Calculated properties

| compound | symmetry | functional | magnetization M [μB per atom] |
|---|---|---|---|
| trigonal NaCaAcCl6 | P3 | r²SCAN | 0.0 |
| LaGaBr6 | P2 | HSE | 0.0 |